Calculated properties

Compound, System, Theory, Remark, "Overall permeation barrier along the optimal minimum-energy path (MEP) through the glass, referenced to the isolated gas species [eV]", Migration barrier from the lowest-energy site to the highest saddle point on the most favorable path through the glass [eV]
low-density non-crystalline SiO2, "one H2O molecule, at the bottleneck of one simulation cell, within a ring of 7 Si and 7 O, centered 2.38 Å from the nearest atom of the unperturbed glass, shortest contact H···O 1.89 Å", PBE0-D3(BJ) on r²SCAN+rVV10 geometries, "not checked against measurements; the glass is a bond-switching model; one of the path's saddles is unconfirmed, so the barrier may be too low; a lower path may be missing", 0.00, 0.46